Simulation summary

With r2SCAN meta-GGA, we obtain for Sn2Ge6Se3STe4 (Pm) (remark: doubtful: it includes the strain energy of another functional's geometry) a formation energy referenced to the R3m phases of SnGe<sub>3</sub>Se<sub>2</sub>Te<sub>2</sub> and SnGe<sub>3</sub>S<sub>2</sub>Te<sub>2</sub> of 0.744 meV atom⁻¹.